First-principles data

| Formula | Symmetry | System | Method | Remark | Fermi-contact hyperfine coupling a for silicon-29 [MHz] | Silicon-29 dipolar hyperfine coupling constant (A∥ − A_iso)/2 [MHz] |
|---|---|---|---|---|---|---|
| diamond cubic Si | Fd3̄m, No. 227 | complex formed by carbon in an interstitial position and aluminum on a lattice site, charge 0, spin 1/2, about C2v symmetry, nucleus: Si with 4 Si at 2.36 to 2.37 Å, 4.95 Å from the atom with the most spin, mean of 4 alike | HSE | the isotropic part lacks core polarization | -4.47 | -0.21 |